Calculated properties

Ni3Fe2V(PO4)6 in #146; r2SCAN+U; zz component of the V electric-field-gradient tensor in its principal axis system 0.69 ×10²¹ V/m²; ηQ(V) 0.00; unsigned quadrupole coupling constant (QCC) of V 0.868 MHz; maximum vanadium nuclear quadrupole resonance (NQR) frequency 0.186 MHz
La8NiRh5 intermetallic in #82; r²SCAN; bulk modulus 59 GPa
Ca3Cu2Sn3 intermetallic in #12; r²SCAN; L* 78; a* (CIELAB colour) 6; color parameter b* 3; chroma in the CIE L*a*b* colour space 7
Fe2NiRh intermetallic in #139; r²SCAN; L* 81; a* (CIELAB colour) 0.00; color parameter b* -1; chroma in the CIE L*a*b* colour space 2
TlAgF4 (thallium silver fluoride) in #65; r²SCAN; F 2p electron count per atom (filled states) 5.6; band center ε_2p − E_VBM of occupied F states -4.06 eV
ScRhGa3 in Pm-3m; r²SCAN; first-neighbor distance r(Rh–Ga) 2.60 Å; shortest Ga–Ga distance 2.70 Å; first-neighbor distance r(Sc–Ga) 2.83 Å
FePd6Au5 intermetallic in #65; r²SCAN; first-neighbor distance r(Pd–Au) 2.71 Å; first-neighbor distance r(Fe–Pd) 2.72 Å
ErZnGa in P63/mmc; r²SCAN; ε2 at 3 eV excluding the intraband (Drude) term 11; ε2 at 5 eV excluding the intraband (Drude) term 10